Computed values

Within r2SCAN with HSE06 band edges, a hydrogen interstitial in GaF₃ (space group R-3c, No. 167) (defect formation energy minimized over growth conditions) (remark: further charges may be stable) is found to have a formation energy with Fermi level in mid gap of 0.12 eV.
Within r2SCAN+rVV10 with HSE06 band edges, barium on the potassium site in KTbS₂ (space group R-3m, No. 166) (defect formation energy minimized over growth conditions) is found to have a formation energy with Fermi level in mid gap of -1.00 eV.